Simulation summary

According to r²SCAN, CaSc2Cu3 (#123) has a Bader partial charge averaged over Ca sites of 1.27 e, a Bader partial charge averaged over Sc sites of 1.48 e and a Bader partial charge averaged over Cu sites of -1.41 e.